First-principles data

WCr in Imma, (001) surface, 8.5 Å film / HSE / density of states within about 0.2 eV of the Fermi energy 0.612 states/eV per atom
Au10Zn2Bi in P-1, neutral Zn vacancy, 26-atom cell / GGA-PBEsol / average outward breathing displacement of the defect's nearest neighbours -0.048 Å / greatest distance moved by any host atom 0.299 Å
KAgRuCl6 in P312 / MACE-MPA-0 (machine-learned potential) / formation energy -1.0 eV atom⁻¹
Co₄Ag₅Cu₃ in P3m1 / PET-OMat-S (machine-learned potential) / single-crystal elastic constant C44 25.64 GPa / Poisson's ratio ν_H in the Hill approximation 0.369
FrYO₂ in P6₃/mmc, neutral Fr-site vacancy, supercell of 32 atoms / HSE / computed largest energy gap near the Fermi level 3.833 eV / net μ_spin per cell 1 μB / largest local magnetic moment (spin contribution) 0.088 μB
BaMnFeP2 in I-4m2 / r2SCAN+rVV10 (remark: doubtful: it includes the strain energy of another functional's geometry) / formation energy -0.8 eV atom⁻¹
HfPt2Au, (110) film, about 12 Å thick / HSE / computed energy band gap 0.0 eV
InAlSe2 in C2/c / r²SCAN / orientationally averaged effective hole mass (harmonic average) 0.478 m_0
Ag₂HgGeS₃Te (010) surface in Cm, 4.0 Å thick film / r2SCAN+D3(BJ) / computed energy band gap 1.9 eV
Zn4Se2TeS in Pm / HSE / volumetric mass density 5.068 g cm⁻³ / average nearest-neighbour interatomic distance 2.440 Å / avg. distance from Te to its 4 NNs 2.593 Å / avg. distance from S to its 4 NNs 2.404 Å
In₂GaP₃ in P2₁, In-site Pb (site 2 of 2), site fraction 1/8 / optB88-vdW (remark: doubtful: it includes the strain energy of another functional's geometry) / substitution energy E_sub 1.4 eV
Fe2Pt3Al in Cmmm, (010) surface, 5.8 Å film / HSE / net spin moment 1.2 μB/atom
TiSn₃S₈ in P3̄m1 / HSE06+D3(BJ) / computed largest energy gap near the Fermi level 1.343 eV / computed E_LUMO − E_HOMO 1.343 eV
TiSnS₂Se₂ in P3̄m1, neutral antisite S on the Sn sublattice, supercell of 54 atoms / LDA / computed E_LUMO − E_HOMO 0.039 eV
RbY2TlS4 in P-6m2 / r2SCAN+SOC (remark: doubtful: it includes the strain energy of another functional's geometry) / formation energy -2.0 eV atom⁻¹
La₈Ag₂Al in C2/m / r2SCAN+SOC (remark: doubtful: it includes the strain energy of another functional's geometry) / formation energy -0.2 eV atom⁻¹